Computed values

[GGA-PBEsol] Zn₃SnS₂Se₂ (#65): softest optical mode frequency at q = 0 (negative if unstable) = -83.13 cm^-1
[r2SCAN+SOC] V₂WGe₂Si₄ (#21) (remark: doubtful: it includes the strain energy of another functional's geometry): formation enthalpy = -0.23 eV atom⁻¹
[r2SCAN meta-GGA] ordered GaAlSTe₀.₅Se₁.₅ (#1): average bond length from Te to its 3 closest atoms = 2.628 angstrom
[EAM (force field)] Pt2Cu5Ni (I4/mmm), +2% biaxial strain in the (100) plane, other dimensions held (remark: without LO-TO splitting): ω_max(Γ) = 266 cm^-1
[HSE06 hybrid DFT] CrCoNi2 (P4/mmm), on the lattice of CrCoPt2: average DOS within approximately ±0.2 eV of the Fermi level = 0.443 states/eV per atom, spin polarisation near the Fermi level = -26.56 %, largest on-site spin moment = 3.650 μ_B
[r2SCAN meta-GGA] magnesium manganese nickel carbide MgMnNi₂C (#123) (remark: not the ground state): magnetic moment = 0.53 μB per atom
[HSE06 hybrid DFT] KCa2InCl6 (R3): theoretical band-gap energy = 4.70 eV
[r2SCAN meta-GGA] NbVFe intermetallic (#74), on the lattice of NbMnFe: softest optical mode frequency at q = 0 (negative if unstable) = 132.3 cm^-1